We ran DFT-PBE on rhombohedral Mo$_{3}$Fe$_{3}$Ga$_{2}$ [R-3m, no. 166] and found that its total magnetic moment per atom is 0.43 μ_B/atom.
When NbMnC [I-4m2] is calculated with DFT-PBE, the total magnetic moment per atom is 0.71 μ_B/atom.
When orthorhombic FePtNi$_{6}$ [Pmm2, no. 25] (biaxial ε$_{∥}$ = +2%, (010) plane) is calculated with revPBE, the total magnetic moment per atom is 0.87 μ_B/atom.
We ran PBE+D3(BJ) on hexagonal HfReS$_{2}$Se$_{2}$ [P-6m2, no. 187] (using the MoReS$_{2}$Se$_{2}$ cell parameters) and found that its total magnetic moment per atom is 0.08 μ_B/atom.
When trigonal CoNiCu [P3m1, no. 156] (uniaxially strained by -2.4% along [11-20]) is calculated with DFT-PBEsol, the total magnetic moment per atom is 0.74 μ_B/atom.
We ran DFT-PBE on WCr3O8 [Pm] (-0.5% biaxial strain in the (001) plane) (remark: doubtful: the k-mesh, or the interpolation on it, may be too coarse) and found that its total magnetic moment per atom is 0.62 μ_B/atom.
We ran PBE+U on orthorhombic PtFeBO$_{4}$ [Pnma, no. 62] and found that its total magnetic moment per atom is 0.00 μ_B/atom.
When CoFe [Imma] is calculated with r2SCAN+rVV10, the total magnetic moment per atom is 2.29 μ_B/atom. In experiments on CoFe (CuZn type, Pm-3m), the saturation moment per atom is 2.35 μB (0 K, ordered state).